CaCuN (P42/mmc) / DFT (r2SCAN) / formation energy: -0.66 eV/atom
tetragonal PrZrGe (I4/mmm) / DFT (r2SCAN) / formation energy: -0.75 eV/atom
rhombohedral ZrI (R-3m) / optB86b-vdW / formation energy: -0.65 eV/atom
orthorhombic ZrNF (Fdd2) / DFT (r2SCAN) / formation energy: -2.81 eV/atom